Computed values

r2SCAN meta-GGA run on YNi3Ge2 [P6/mmm, No. 191] finished: E_f = -0.53 eV atom⁻¹
r²SCAN+U run on SrNi2(AsO4)2 [R-3, No. 148] finished: bulk elastic modulus = 73 GPa